When the gas-phase oxidative addition RhCp + HI → RhHCpI is calculated with CCSD(T)//ωB97X-D3(BJ) (remark: the same calculation in ωB97M-V missed its lab check on transition metals' reaction enthalpies), the heat of reaction ΔH at 298 K is -252.6 kJ/mol.
We ran PBE0-D3(BJ) on the gas-phase reaction SeH(OtBu) → SeH(OH) + Me2C=CH2 (remark: not checked against measurements) and found that its heat of reaction at 298 K (ΔH, negative if exothermic) is 75.3 kJ/mol and its reaction entropy at 298 K and 1 bar is 176 J/(mol K).
When the gas-phase reaction PH2(hmds) → PH + SiMe3(NHSiMe3) (hmds: bis(trimethylsilyl)amido) is calculated with CCSD(T)//PBE0-D3(BJ) (remark: not checked against measurements), the heat of reaction at 298 K (ΔH, negative if exothermic) is 192.0 kJ/mol.
We ran ωB97M-V//PBE0-D3(BJ) on the gas-phase reaction W(OiPr)6 + NH3 → W(NH2)(OiPr)5 + iPrOH (remark: not checked against measurements) and found that its heat of reaction at 298 K (ΔH, negative if exothermic) is 66.6 kJ/mol, its free energy change ΔG for the reaction at 298 K, 1 bar is 48 kJ/mol, its free energy change ΔG for the reaction at 500 K, 1 bar is 34 kJ/mol and its free energy change ΔG for the reaction at 700 K, 1 bar is 19 kJ/mol.
We ran rev-vdW-DF2//PBE0-D3(BJ) on the gas-phase reaction CH3C(CH3)2CH3 → CH3C(CH3)CH3 + CH3 and found that its ΔH$_{rxn}$ at 298 K is 349.4 kJ/mol.
We ran ωB97M-V//PBE0-D3(BJ) on the gas-phase reaction TiCp(NMe2)3 + H2O → Ti(NMe2)3(OH) + CpH (remark: not checked against measurements) and found that its heat of reaction at 298 K (ΔH, negative if exothermic) is 1.1 kJ/mol, its free energy change ΔG for the reaction at 298 K, 1 bar is -17 kJ/mol, its free energy change ΔG for the reaction at 500 K, 1 bar is -28 kJ/mol and its free energy change ΔG for the reaction at 700 K, 1 bar is -39 kJ/mol.
When the gas-phase ligand exchange SiH2Cl2 + SiH2Cl2 → SiHCl3 + SiH3Cl is calculated with CCSD(T)//ωB97X-D3(BJ) (remark: not checked against measurements), the heat of reaction ΔH at 298 K is 0.2 kJ/mol.
When the gas-phase reaction HfCpEt3 → HfCpHEt2 + C2H4 is calculated with CCSD(T)//PBE0-D3(BJ) (remark: not checked against measurements), the heat of reaction at 298 K (ΔH, negative if exothermic) is 111.1 kJ/mol.
We ran ωB97M-V//PBE0-D3(BJ) on the gas-phase reaction Mg(OEt)2 + H2O → Mg(OH)(OEt) + EtOH (remark: not checked against measurements) and found that its heat of reaction at 298 K (ΔH, negative if exothermic) is -0.3 kJ/mol, its free energy change ΔG for the reaction at 298 K, 1 bar is -8 kJ/mol, its free energy change ΔG for the reaction at 500 K, 1 bar is -16 kJ/mol and its free energy change ΔG for the reaction at 700 K, 1 bar is -24 kJ/mol.
We ran PW6B95-D3(BJ)//ωB97X-D3(BJ) on the gas-phase protolysis Al(CH3)3 + CH3CH(CH3)OH → Al(CH3CH(CH3)O)(CH3)2 + CH4 and found that its heat of reaction ΔH at 298 K is -148.8 kJ/mol.
When the homogeneous gas reaction in which Ru(CH$_{2}$CHCHCH$_{2}$)(CO)$_{2}$ oxidatively adds SiH$_{2}$Cl$_{2}$ to afford Ru(CH$_{2}$CHCHCH$_{2}$)(SiH$_{2}$Cl)Cl(CO)$_{2}$ is calculated with ωB97M-V//ωB97X-D3(BJ) (remark: this method missed its lab check on transition metals' reaction enthalpies), the heat of reaction ΔH at 298 K is -60.1 kJ/mol, the Δ$_{r}$G(100 °C, 1 bar) is 9.3 kJ/mol, the Δ$_{r}$G(200 °C, 1 bar) is 28.2 kJ/mol, the Δ$_{r}$G(300 °C, 1 bar) is 46.9 kJ/mol and the Δ$_{r}$G(400 °C, 1 bar) is 65.6 kJ/mol.
When the gas-phase reaction Al(CH3CH(CH2)CH3)2(acac) → Al(CH3CH(CH2)CH3)(acac) + CH3CH(CH2)CH3 (acac: acetylacetonate) is calculated with ωB97M-V//PBE0-D3(BJ) (remark: not checked against measurements), the ΔH$_{rxn}$ at 298 K is 317.4 kJ/mol.
We ran rev-vdW-DF2//PBE0-D3(BJ) on the gas-phase reaction Mo(CH2CHCH2)Cp(CO)2 → Mo(CH2CHCH2)(CO)2 + Cp (remark: not checked against measurements; a ground state's spin is unsure) and found that its ΔH$_{rxn}$ at 298 K is 459.4 kJ/mol.
When the gas-phase formation of Ta(SiH$_{3}$)I$_{4}$ and HI from TaI$_{5}$ and SiH$_{4}$ by silylation is calculated with PW6B95-D3(BJ)//ωB97X-D3(BJ) (remark: not checked against measurements), the heat of reaction ΔH at 298 K is 102.4 kJ/mol.
We ran PBE0-D3(BJ) on the gas-phase reaction MoO2 → MoO + O (remark: not checked against measurements) and found that its ΔH$_{rxn}$ at 298 K is 604.7 kJ/mol and its reaction entropy at 298 K and 1 bar is 127 J/(mol K).
When the gas-phase reaction Zr(CH3)2Cp2 → ZrCp2 + C2H6 is calculated with r2SCAN+rVV10//PBE0-D3(BJ) (remark: not checked against measurements), the ΔH$_{rxn}$ at 298 K is 163.1 kJ/mol.
When the gas-phase reaction WO2(NMe2)2 → WO2H(NMe2) + MeN=CH2 is calculated with ωB97M-V//PBE0-D3(BJ) (remark: not checked against measurements), the heat of reaction at 298 K (ΔH, negative if exothermic) is 168.3 kJ/mol, the free energy change ΔG for the reaction at 298 K, 1 bar is 116 kJ/mol, the free energy change ΔG for the reaction at 500 K, 1 bar is 79 kJ/mol and the free energy change ΔG for the reaction at 700 K, 1 bar is 42 kJ/mol.
We ran ωB97M(2)//PBE0-D3(BJ) on the gas-phase reaction Bi(OMe)3 + NH3 → Bi(NH2)(OMe)2 + MeOH (remark: not checked against measurements) and found that its heat of reaction at 298 K (ΔH, negative if exothermic) is 35.5 kJ/mol.
When the gas-phase reaction Ta(NtBu)(NMe2)3 + NH3 → Ta(NtBu)(NH2)(NMe2)2 + HNMe2 is calculated with ωB97M(2)//PBE0-D3(BJ) (remark: not checked against measurements), the heat of reaction at 298 K (ΔH, negative if exothermic) is 15.1 kJ/mol.
When the gas-phase reaction SiI3OH → SiI2O + HI is calculated with rev-vdW-DF2//PBE0-D3(BJ) (remark: not checked against measurements), the ΔH$_{rxn}$ at 298 K is 212.5 kJ/mol.
We ran r2SCAN-D4//ωB97X-D3(BJ) on the gas-phase reaction MoOF4 + HOSiH2OSiH2OH → Mo(OSiH2OSiH2OH)(OH)F4 (second reactant: a molecular model of a pair of neighbouring silanols; surface modeled: silica) (remark: not checked against measurements) and found that its heat of reaction ΔH at 298 K is -27.5 kJ/mol.
When the gas-phase reaction Ag(NEt2) → AgH + EtN=CHMe is calculated with r2SCAN-D4//PBE0-D3(BJ) (remark: not checked against measurements), the heat of reaction at 298 K (ΔH, negative if exothermic) is 37.1 kJ/mol.
When the gas-phase reaction AsH2(tBu) + HF → AsH(tBu)F + H2 is calculated with r2SCAN-D4//PBE0-D3(BJ), the heat of reaction at 298 K (ΔH, negative if exothermic) is -6.5 kJ/mol.
We ran CCSD(T)//PBE0-D3(BJ) on the gas-phase reaction Bi(OiPr)3 + H2O → Bi(OH)(OiPr)2 + iPrOH (remark: not checked against measurements) and found that its heat of reaction at 298 K (ΔH, negative if exothermic) is 10.3 kJ/mol.